{"formula": "Rh₄CoNiZn₆", "sg": "I4/mmm", "xc": "GGA-PBEsol", "net spin moment [μB per atom]": 0.06}
{"formula": "Sr₂Pt₃Sb₄", "sg": "P-4m2", "xc": "HSE", "electronic density of states near the Fermi level (within about 0.2 eV) [states/eV per atom]": 0.340}